Task: estimate the r²SCAN result for N1 Nb1 (I4₁md, no. 109).
Answer: density ρ 8.17 g/cc and cohesive energy (E_coh) 6.91 eV atom⁻¹
Measurements on N1 Nb1 (NaCl type, Fm-3m) find a density of 8.4 g/cm³ and a cohesive energy of 7.405 eV per atom.

Q: What does r²SCAN give for Au2 Nb2 Ti1 (I4mm, no. 107)?
A: The cell volume per atom is 17.4 A^3/atom.

Q: What does r²SCAN give for Ho1 Na1 O6 Ti2 (Pmn2₁, no. 31)?
A: The static εr is 83.1.

Q: What does HSE06 give for tellurite (TeO₂)?
A: The net spin moment is 0.00 μB per atom.

Q: What does HSE06+D3 give for Ir1 O3 (Cmcm, no. 63)?
A: The theoretical band gap is 0.00 eV.

Task: estimate the r²SCAN result for CaSb2S4 (R-3m).
Answer: cell volume per atom 25.0 A^3/atom

Q: What does PBE give for Se4 Sn1 Ta2 (R3m, no. 160)?
A: The heat of formation is -0.71 eV atom⁻¹.

Task: estimate the PBEsol result for Ce1 O6 Th2 (I4/mmm, no. 139) (temperature: 300).
Answer: largest principal value of the PBEsol BTE lattice thermal conductivity tensor at room temperature 11.64 W/mK, lowest directional κL at room temperature from the PBEsol phonon Boltzmann transport equation 8.42 W/mK, PBEsol-BTE phonon thermal conductivity anisotropy factor (maximum/minimum) at room temperature 1.38, directionally averaged isotopically pure lattice thermal conductivity κ_lat at room temperature from the Boltzmann transport equation with the PBEsol functional 10.57 W/mK, average phonon linewidth-to-frequency ratio at room temperature from the Boltzmann transport equation with PBEsol 2.1 % and coherence fraction κC/κL at room temperature (PBEsol, BTE) 6 %